Simulation summary

[r²SCAN] a-InGaZnO4 obtained at a quenching rate of 3 K ps⁻¹, In atom (with a share of the trapped electrons; neighbours O at 2.14, 2.19, 2.26 and 2.43 Å; nearest metal Ga at 2.67 Å; 2.54 Å from the defect) at interstitial H (charge -1; as a hydroxyl; nearest metals Ga at 2.4 Å, In at 2.5 Å, Zn at 2.6 Å, In at 2.6 Å and Ga at 3.5 Å) (remark: such values missed their lab check, which had only other elements; a learned potential made the glass; metals trap two of the electrons, and in HSE06 such forms are almost never as stable as charge +1; includes a lasting rearrangement of the glass): ¹¹⁵In quadrupole coupling C_Q (eQV_zz/h) = -349 MHz, quadrupolar asymmetry parameter ηQ = 0.53